Within r2SCAN+D3(BJ)-ATM, a neutral S monovacancy (V<sub>S</sub>) (5-fold site) in La<sub>6</sub>YS<sub>8</sub> (I4/mmm) (30-atom supercell, referenced to the pure elements) is found to have an E<sub>f</sub> of 5.44 eV. Within r²SCAN, a neutral Co monovacancy (V<sub>Co</sub>) in Co<sub>3</sub>GaAl<sub>3</sub> (R-3m) (28-atom supercell, referenced to the pure elements) (remark: doubtful) is found to have an E<sub>f</sub> of 0.60 eV. A neutral Ga monovacancy (V<sub>Ga</sub>) in BaZnGa (Pnma) (24-atom supercell, referenced to the pure elements) was studied in r2SCAN+D4, where its E<sub>f</sub> equals 0.95 eV. Within PBEsol, a neutral As vacancy (site 3 of 5) in Ga2Al6As5Sb3 (Cm) (32-atom cell, from the pure elements) is found to have an E<sub>f</sub> of 3.40 eV. A neutral O interstitial (O<sub>i</sub>) in NiCu<sub>3</sub> (C2/m) (Ni-rich environment, 32 atoms per supercell) was studied in r2SCAN+rVV10, where its E<sub>f</sub> equals 0.15 eV. Within HSE06, a neutral F monovacancy (V<sub>F</sub>) in NaSrGaF<sub>6</sub> (P312) (27-atom supercell, referenced to the pure elements) is found to have an E<sub>f</sub> of 6.00 eV. Neutral In on the Al site (In<sub>Al</sub>) (site 2 of 4) in In<sub>2</sub>Al<sub>2</sub>N<sub>3</sub>P (Pm) (32-atom supercell, referenced to the pure elements) was studied in HSE06 (remark: doubtful: it includes the strain energy of another functional's geometry), where its E<sub>f</sub> equals 2.81 eV. A neutral In interstitial (In<sub>i</sub>) in Sc<sub>6</sub>InS<sub>4</sub> (P2<sub>1</sub>/m) (44-atom supercell, referenced to the pure elements) was studied in r²SCAN, where its E<sub>f</sub> equals 3.47 eV.